First-principles data

Crystal	Space group	System	Functional	Remark	Result
SiC (silicon carbide)	P6_3mc, no. 186	single-layer Shockley stacking fault, (3,1) in Zhdanov's notation, in the (0001) plane, polytype 4H, Zhdanov indices towards the silicon face, free electron carrier density 10×10²⁰ cm^-3	LDA on r2SCAN geometries	not checked against measurements	planar fault energy -34.0 mJ/m²
CdSe	F-43m	extrinsic stacking fault on (111)	LDA on r2SCAN geometries	not checked against measurements	planar fault energy 6.0 mJ/m²
Ru (ruthenium)	P6_3/mmc, no. 194	(0001) I2 intrinsic stacking fault, in a short simulation cell	PBEsol on r2SCAN geometries	the same calculation in r2SCAN missed its lab check on alloys	planar fault energy 651 mJ/m²
InN (indium nitride)	P6_3mc, no. 186	IDB* inversion domain boundary on (10-10), p-type, carrier concentration 2×10²⁰ cm⁻³	LDA on r2SCAN geometries	not checked against measurements	planar fault energy 227 mJ/m²
V (vanadium)	Im-3m, no. 229	coherent twin boundary with (112) as the twin plane, after a lateral shift from the ideal structure, 2% in-plane biaxial compressive strain	DFT (r2SCAN)	not checked against measurements; a lower, probably false magnetic state was set aside	planar fault energy 242 mJ/m²
BeSe (beryllium selenide)	F-43m, no. 216	coherent twin boundary with (111) as the twin plane, rotation-type twin	PBEsol on r2SCAN geometries	not checked against measurements	planar fault energy 10.7 mJ/m²
GaN	P63mc	I2 stacking fault on (0001), under 3% compressive strain along the plane's normal, counting the work against that constant stress	LDA on r2SCAN geometries	not checked against measurements	planar fault energy 50.4 mJ/m²
(111) intrinsic SF in a zincblende Ga0.25Al0.75As mixed crystal with randomly distributed alloy atoms	-	without solute segregation	DFT (r2SCAN)	this method missed its lab check	areal fault energy 31.5 mJ/m²
Ti (titanium)	P6_3/mmc, no. 194	cubic stacking inclusion, four layers thick, on (0001), both interfaces combined	PBEsol on r2SCAN geometries	not checked against measurements	planar fault energy 572 mJ/m²
BAs (boron arsenide)	F-43m, no. 216	extrinsic (extra-plane) stacking fault on (111)	LDA on r2SCAN geometries	not checked against measurements	planar fault energy 4.5 mJ/m²
ZrN (zirconium nitride)	Fm-3m, no. 225	coherent (111) twin boundary with anions at the boundary plane	RPBE on r2SCAN geometries	not checked against measurements	planar fault energy 955 mJ/m²
ScN (scandium nitride)	Fm-3m, no. 225	coherent (111) twin boundary with anions at the boundary plane	PBEsol on r2SCAN geometries	not checked against measurements	planar fault energy 1337 mJ/m²
(111) intrinsic stacking fault in a random fcc Cu0.917Ti0.083 alloy	-	without solute segregation	RPBE on r2SCAN geometries	the same calculation in r2SCAN missed its lab check; a lower, probably false magnetic state was set aside	areal fault energy 29.9 mJ/m²
ZnO (zinc oxide)	P6_3mc, no. 186	intrinsic I_1 fault on the (0001) plane, p-type, carrier concentration 2×10²⁰ cm⁻³	PBEsol on r2SCAN geometries	not checked against measurements	planar fault energy 26.7 mJ/m²
MoSi2 (molybdenum disilicide)	I4/mmm, no. 139	stacking fault in the (110) plane, 1/4[1-11] translation across the fault plane	RPBE on r2SCAN geometries	the same calculation in r2SCAN missed its lab check	planar fault energy 284 mJ/m²
ZnSe (zinc selenide)	F-43m, no. 216	antiphase boundary with (110) as its boundary plane, with in-plane displacement from the ideal configuration, n-type, carrier density 2×10²⁰ cm⁻³	PBEsol on r2SCAN geometries	not checked against measurements	planar fault energy 1712 mJ/m²
(111) intrinsic stacking fault in a random fcc Ir0.667Ru0.333 alloy	-	without solute segregation	RPBE on r2SCAN geometries	the same calculation in r2SCAN missed its lab check	areal fault energy 131 mJ/m²
ZnTe	F-43m	intrinsic stacking fault on (111), with 2×10²⁰ free holes per cm³	HSE06 on r2SCAN geometries	not checked against measurements	planar fault energy 17.0 mJ/m²
ZnS	F-43m	intrinsic stacking fault on (111), with 2×10²⁰ free holes per cm³	HSE06 on r2SCAN geometries	not checked against measurements	planar fault energy 4.9 mJ/m²
Al (aluminum)	Fm-3m, no. 225	intrinsic SF on (111), in-plane biaxial strain of +2% (positive = tensile)	DFT (r2SCAN)	not checked against measurements	planar fault energy 161 mJ/m²
Cu (copper)	Fm-3m, no. 225	intrinsic SF on (111)	PBEsol on r2SCAN geometries	-	planar fault energy 47.0 mJ/m²
CdTe (cadmium telluride)	F-43m, no. 216	intrinsic SF on (111), p-type, carrier concentration 2×10²⁰ cm⁻³	DFT (r2SCAN)	not checked against measurements	planar fault energy 9.4 mJ/m²
InP (indium phosphide)	F-43m, no. 216	intrinsic SF on (111), in-plane biaxial strain of +2% (positive = tensile)	HSE06 on r2SCAN geometries	not checked against measurements	planar fault energy 22.9 mJ/m²
Ge (germanium)	Fd-3m, no. 227	coherent twin boundary with (111) as the twin plane, n = 10×10²⁰ cm⁻³	PBEsol on r2SCAN geometries	not checked against measurements	planar fault energy 18.9 mJ/m²